Calculated properties

Task: estimate the ωB97M-V//r²SCAN+rVV10 result for the reaction O-Hf(NEt2)3* → O-HfH(NEt2)2* + EtN=CHMe (β-hydride elimination; following O-H* + Hf(NEt2)4 → O-Hf(NEt2)3* + HNEt2; the grafted Hf is bonded to one O and one OH of the surface) on α-cristobalite SiO2(101) surface with a single-silanol density of 4.9 nm⁻² (A = 1.63 nm² per surface cell) (remark: not checked against measurements; other bonds change too).
Answer: reverse barrier from the adsorbed products 0.33 eV